Computed values

Compound, Space group, Functional, Result
CuNiGeS4, "Imma, #74", DFT (r2SCAN), saturation magnetic polarisation J_s 0.099 T; spin polarization at the Fermi level 100 %
ZrCoSi, "P4/nmm, #129", DFT (r2SCAN), second-order elastic constant C11 244 GPa; second-order elastic constant C12 113 GPa; second-order elastic constant C13 84.8 GPa; second-order elastic constant C33 292 GPa; second-order elastic constant C44 108 GPa; second-order elastic constant C66 169 GPa
Ni2PdAs, "Cmcm, #63", DFT (r2SCAN), bulk modulus B 178 GPa
HfNb2Al2, "P4/mbm, #127", DFT (r2SCAN), mean Bader effective charge Q_B of Hf 1.03 e; mean Bader effective charge Q_B of Nb -0.01 e
Ir3Sn4, "R-3m, #166", DFT (r2SCAN), calculated band gap E_g 0.00 eV
Si3Cl8, "F-43c, #219", r²SCAN+rVV10 shifted to the HSE06 gap, refractive index in the long-wavelength limit 1.74; ε_inf 3.02; index of refraction at 589 nm 1.77; ν_d 35; direct absorption edge (α = 1 μm⁻¹) 5.90 eV; calculated onset–gap separation (E_onset − E_gap) 0.00 eV
Na2Np2O7, "P2_1/c, #14", r²SCAN shifted to the HSE06 gap, direct absorption edge (α = 1 μm⁻¹) 3.63 eV; calculated onset–gap separation (E_onset − E_gap) 0.42 eV; direct absorption edge (α = 10 μm⁻¹) 4.52 eV; direct absorption coefficient at 589 nm 0.00 per μm; ideal solar cell efficiency for a 0.5 μm thick absorber with direct absorption only 0.9 %
C22H28Ag2N4O10S2, P-1, r²SCAN+rVV10, electron effective mass for density of states calculations 3.1 m_0; 300 K effective density of conduction-band states N_C 1.4e+20 cm^-3; energy offset of the second conduction band from the first 0.18 eV; hole effective mass m_p* 29 m_0; hole DOS effective mass 13 m_0; N_V (300 K) 1.1e+21 cm^-3
AcOF, "R-3m, #166", DFT (r2SCAN), F 2p orbital occupancy per atom 5.5; barycentre of the filled part of the F 2p band referenced to the valence band edge E_v -4.03 eV
MnPdAs, P-62m, DFT (r2SCAN), electronic density of states at the Fermi level N(E_F) 0.29 per eV per atom
Ca(OH)Cl, "P6_3mc, #186", DFT (r2SCAN), EFG tensor eigenvalue V_zz for Cl 1.74 ×10²¹ V/m²; asymmetry parameter of the electric field gradient at Cl 0.00; unsigned quadrupole coupling constant (QCC) of Cl 3.44 MHz; highest NQR transition frequency for Cl 1.72 MHz
Tm2CoIn8, "P4/mmm, #123", DFT (r2SCAN), ρλ along the worst axis 33.7 ×10⁻¹⁶ Ω m²
MnRhSnO6, "P4_2nm, #102", r²SCAN with spin–orbit coupling, orbital magnetic moment of manganese with spins along c -0.017 μB; orbital magnetic moment of rhodium with spins along c 0.057 μB; m_orb(Mn) for M ∥ a -0.016 μB; m_orb(Rh) for M ∥ a 0.048 μB
RbTlCuBr4, "P-1, #2", r²SCAN+rVV10, separation of the two highest valence bands in the VBM spin channel 0.00 eV
Y2Hf4Al3C3, "C2/c, #15", DFT (r2SCAN), C 2p-band center vs. E_F (occupied states) -3.00 eV
Li4HI5, "Cm, #8", r²SCAN+rVV10, average electron effective mass 1.60 m_0
ZnCl2, P42/nmc, r²SCAN with spin–orbit coupling, spin-orbit-induced spin splitting in the valence band 0.00 meV; k-linear spin-splitting coefficient of the valence band 0.00 eV Å; conduction-band spin splitting Δ_c 0.00 meV; conduction band spin splitting parameter α_c 0.00 eV Å
AuCrS2, "R-3m, #166", DFT (r2SCAN), unsigned quadrupole coupling constant (QCC) of S 9.60 MHz; highest NQR transition frequency for S 4.80 MHz
RbF3, "P2_12_12_1, #19", DFT (r2SCAN), energy above hull (E_hull) 0.0 meV/atom; crystal binding energy relative to isolated atoms 2.41 eV per atom; ρ 3.28 g/cm3
LiCaNb2O6F, "I-4m2, #119", DFT (r2SCAN), in-plane (ab) hole effective mass 0.95 m_0
Ti2FeRh, "P4/mmm, #123", DFT (r2SCAN), saturation magnetic polarisation J_s 0.13 T; spin polarization at the Fermi level 18 %
BaSr3Zn2, C2/m, DFT (r2SCAN), second-order elastic constant C46 -0.8 GPa
Co2TaTe2, "Pnma, #62", r²SCAN+rVV10, Te 5p orbital occupancy per atom 4.2; Te 5p-band center vs. E_F (occupied states) -3.76 eV
CaZn2(AsO4)2·4H2O, "Pc, #7", r²SCAN shifted to the HSE06 gap, index of refraction at 589 nm along a principal axis tilted 44° from a 1.61; refractive index n_b at 589 nm 1.64; n at 589 nm along the indicatrix axis 46° from the crystallographic c axis 1.64
LaTcO4Br, "C2/m, #12", DFT (r2SCAN), electron effective mass along a 2.7 m_0; electron effective mass along b 5.0 m_0; electron effective mass perpendicular to the ab plane 18 m_0
NaTlAc2Te4, "P2/m, #10", r²SCAN+rVV10, Tl 6s orbital occupancy per atom 1.9; barycentre of the filled part of the Tl 6s band referenced to the valence band edge E_v -4.38 eV; Tl 6p orbital occupancy per atom 1.1; Ac 6d orbital occupancy per atom 1.8; Ac 5f orbital occupancy per atom 0.4; barycentre of the filled part of the Ac 5f band referenced to the valence band edge E_v -2.59 eV
Ba4BiI3, "P2/c, #13", r²SCAN+rVV10, mean Bader effective charge Q_B of Ba 1.23 e; mean Bader effective charge Q_B of Bi -1.90 e; mean Bader effective charge Q_B of I -1.01 e
TlAgCuBr3, "P2_1/m, #11", r²SCAN+rVV10, closest Cu–Br contact distance 2.43 Å; closest Ag–Br contact distance 2.77 Å; closest Tl–Br contact distance 3.22 Å
Cs2LiTaSe4, "Fddd, #70", r²SCAN+rVV10, EFG tensor eigenvalue V_zz for Cs 6.33 ×10²¹ V/m²; asymmetry parameter of the electric field gradient at Cs 0.84; unsigned quadrupole coupling constant (QCC) of Cs 0.525 MHz; highest NQR transition frequency for Cs 0.104 MHz; EFG tensor eigenvalue V_zz for Li -0.047 ×10²¹ V/m²; asymmetry parameter of the electric field gradient at Li 0.40
Pt2ZnAl, "P4/mmm, #123", DFT (r2SCAN), unsigned quadrupole coupling constant (QCC) of Al 2.82 MHz; highest NQR transition frequency for Al 0.846 MHz
SrCa2Au2, "P4/mbm, #127", DFT (r2SCAN), volume per atom 28.6 Å3/atom
Ti4N3, C2/m, DFT (r2SCAN), average Bader volume of Ti 10.3 Å3; average Bader volume of N 11.3 Å3